{"formula": "Al1 As2 Ga1", "sg": "Cm", "xc": "DFT (PBEsol)", "V/N [A^3/atom]": 22.8}
{"formula": "MnFeCo3Ni3", "sg": "P4mm", "xc": "MACE-MPA-0 (machine-learned potential)", "V/N [A^3/atom]": 11.4}